DFT results

crystal & space group & theory & ΔH$_{f}$ [eV per atom] \\
\hline
Fr$_{4}$K$_{2}$BiSb & P$\bar{6}$m2 & r²SCAN+rVV10 & -0.50 \\
EuAg2 & Imma & r2SCAN & -0.30 \\
C$_{34}$H$_{30}$O$_{8}$ & P$\bar{1}$ & r²SCAN+rVV10 & -0.19 \\
Na$_{2}$ZnCl$_{2}$F$_{2}$ & C2/m & r2SCAN & -2.30 \\
Cu$_{2}$FeF$_{6}$ & P2$_{1}$/c & r²SCAN+U & -2.04 \\
Ag8P & I4/mmm & r2SCAN & 0.09 \\
Sc$_{3}$Ir$_{4}$Zn & P4/mmm & r2SCAN & -0.91 \\
Rb$_{2}$EuI$_{4}$ & Pbam & r²SCAN+rVV10 & -1.78 \\
ScHf2Co4Ge4 & Immm & r2SCAN & -0.56 \\
AsF5 & I4/m & r²SCAN+rVV10 & -2.22 \\
Cs$_{2}$TcI$_{6}$ & Fm$\bar{3}$m & r²SCAN+rVV10 & -1.00 \\
K$_{5}$Br$_{4}$F & I4/mmm & r²SCAN+rVV10 & -2.11 \\